Simulation summary

[v2-sregTM] AuCuMg4 (space group I422), manganese incorporated on the copper sublattice, 1 in 4 (remark: doubtful): total spin moment m_s of the cell = 3.334 μ_B
[DFT-LDA] Cs2LiAlCl6 (space group Fm-3m), Si substituting for Al, 1 in 4: total spin moment m_s of the cell = 1 μ_B, maximum atom-resolved spin moment = 0.343 μ_B
[TASK] CsAuF4 (space group C2/m), Mg substituting for Au (site 2 of 2), 1 in 4: total spin moment m_s of the cell = 1 μ_B, maximum atom-resolved spin moment = 0.158 μ_B
[r2SCAN meta-GGA] Na2O4Pd3 (space group Immm), neutral sodium vacancy defect, 36-atom cell (remark: doubtful: the moment doesn't fit the electron count, so bands are partly filled on this k-mesh): total spin moment m_s of the cell = 0.768 μ_B, maximum atom-resolved spin moment = 0.127 μ_B
[optB86b-vdW] BiFO2Pb (space group P21/m), neutral fluorine vacancy defect, 30-atom cell (remark: doubtful): total spin moment m_s of the cell = 0.332 μ_B, maximum atom-resolved spin moment = 0.031 μ_B
[HISS] MnIn2SnO6 (space group R-3), neutral Sn-on-In antisite, 30-atom cell (remark: not the ground state): total spin moment m_s of the cell = 15 μ_B, maximum atom-resolved spin moment = 4.479 μ_B
[WC] CaGe2O5 (space group P-1), As substituting for O (site 1 of 5), 1 in 20: total spin moment m_s of the cell = 1 μ_B, maximum atom-resolved spin moment = 0.497 μ_B
[GGA-PBEsol] Ba3MnO9Sn2 (space group P-3m1), niobium incorporated on the tin sublattice, 1 in 4: total spin moment m_s of the cell = 7 μ_B, maximum atom-resolved spin moment = 2.960 μ_B
[AM05] Ga6N3P2As (space group C222), Si substituting for P, 1 in 4 (remark: doubtful): total spin moment m_s of the cell = 0.111 μ_B, maximum atom-resolved spin moment = 0.015 μ_B
[GGA-PBEsol] Cl6Cu2InTl (space group R-3), cadmium incorporated on the indium sublattice, 1 in 4: total spin moment m_s of the cell = 1 μ_B, maximum atom-resolved spin moment = 0.104 μ_B
[r2SCAN meta-GGA] CdMgTe2 (space group R3m), bismuth incorporated on the magnesium sublattice (site 1 of 2), 1 in 8: total spin moment m_s of the cell = 1 μ_B, maximum atom-resolved spin moment = 0.419 μ_B
[r2SCAN meta-GGA] C2SiTi (space group P-4m2), boron incorporated on the carbon sublattice, 1 in 16: total spin moment m_s of the cell = 1 μ_B, maximum atom-resolved spin moment = 0.319 μ_B
[SCAN+rVV10] MnNaO4Rb2 (space group P21/m), rhenium incorporated on the manganese sublattice, 1 in 4: total spin moment m_s of the cell = 6 μ_B, maximum atom-resolved spin moment = 1.635 μ_B
[r2SCAN meta-GGA] Cl6Cs2Mn (space group Fm-3m), neutral native manganese interstitial, 36-atom cell: total spin moment m_s of the cell = 19 μ_B, maximum atom-resolved spin moment = 4.164 μ_B
[r2SCAN+D3(BJ)-ATM] Au2Cs2S4Sn (space group Fddd), neutral hydrogen at an interstitial site, 36-atom cell: total spin moment m_s of the cell = 1 μ_B, maximum atom-resolved spin moment = 0.183 μ_B
[r2SCAN+D3(BJ)] 1T-PtS2, vanadium incorporated on the platinum sublattice, 16.7% V (remark: doubtful): total spin moment m_s of the cell = 1.074 μ_B
[r2SCAN meta-GGA] Li9NS3 (space group Pm-3m), Co substituting for Li (8-fold site), 1 in 36: total spin moment m_s of the cell = 2 μ_B, maximum atom-resolved spin moment = 1.747 μ_B
[SCAN+rVV10] Ca6SnO8 (space group Fm-3m), Fe substituting for Sn, 1 in 4: total spin moment m_s of the cell = 2 μ_B, maximum atom-resolved spin moment = 1.773 μ_B
[r2SCAN+rVV10] wolframite-type NiMoO4 (space group P2/c), P substituting for Ni, 1 in 4 (remark: not the ground state; doubtful): total spin moment m_s of the cell = 5 μ_B, maximum atom-resolved spin moment = 1.592 μ_B
[HSE06 hybrid DFT] chalcopyrite Sb2SnZn, vanadium incorporated on the tin sublattice, 10% V (remark: doubtful: the k-mesh, or the interpolation on it, may be too coarse): total spin moment m_s of the cell = 3 μ_B
[r2SCAN+D3(BJ)-ATM] S2Y (space group C2/m), zirconium incorporated on the yttrium sublattice, 1 in 8: total spin moment m_s of the cell = 1 μ_B, maximum atom-resolved spin moment = 0.459 μ_B
[r2SCAN meta-GGA] GaO2PS2 (space group P1), neutral copper at an interstitial site, 36-atom cell: total spin moment m_s of the cell = 1 μ_B, maximum atom-resolved spin moment = 0.149 μ_B
[r2SCAN meta-GGA] BO5PSr (space group P31), germanium incorporated on the phosphorus sublattice, 1 in 9: total spin moment m_s of the cell = 1 μ_B, maximum atom-resolved spin moment = 0.203 μ_B
[GGA-PBEsol] Br2Cl2Cs2Pt (space group Pmm2), tellurium incorporated on the bromine sublattice, 1 in 8: total spin moment m_s of the cell = 1 μ_B, maximum atom-resolved spin moment = 0.320 μ_B
[TASK] In2SSe2, arsenic incorporated on the selenium sublattice (site 1 of 2) in a sheet, 1 in 8: total spin moment m_s of the cell = 1 μ_B, maximum atom-resolved spin moment = 0.454 μ_B
[r2SCAN meta-GGA] Mg4S5Se3Zn4 (space group P3m1), neutral zinc vacancy defect (site 1 of 4), 48-atom cell: total spin moment m_s of the cell = 1.996 μ_B, maximum atom-resolved spin moment = 0.306 μ_B
[r2SCAN+rVV10] Ba2Cl2NiO10Te4 (space group P-1), neutral tellurium vacancy defect (3-fold site), 38-atom cell: total spin moment m_s of the cell = 2 μ_B, maximum atom-resolved spin moment = 0.883 μ_B
[r2SCAN+rVV10] CaGa4O7 (space group C2/c), zinc incorporated on the gallium sublattice (site 2 of 2), 1 in 8: total spin moment m_s of the cell = 1 μ_B, maximum atom-resolved spin moment = 0.266 μ_B
[optB88-vdW] alpha-AgGaO2 (space group R-3m), W substituting for Ga, 1 in 7 (remark: doubtful: the moment doesn't fit the electron count, so bands are partly filled on this k-mesh): total spin moment m_s of the cell = 2.261 μ_B, maximum atom-resolved spin moment = 1.544 μ_B
[r2SCAN+rVV10] NbCoSi (space group F-43m), Ni substituting for Co, 1 in 16 (remark: doubtful: the moment doesn't fit the electron count, so bands are partly filled on this k-mesh): total spin moment m_s of the cell = 0.555 μ_B, maximum atom-resolved spin moment = 0.063 μ_B
[TASK] CdCN2 (space group R-3m), Pt substituting for Cd, 1 in 16: total spin moment m_s of the cell = 1.997 μ_B, maximum atom-resolved spin moment = 1.291 μ_B
[N12] BiCs4Cu2Sb (space group Amm2), zinc incorporated on the copper sublattice, 25% Zn (remark: doubtful: the moment doesn't fit the electron count, so bands are partly filled on this k-mesh): total spin moment m_s of the cell = 0.731 μ_B, maximum atom-resolved spin moment = 0.051 μ_B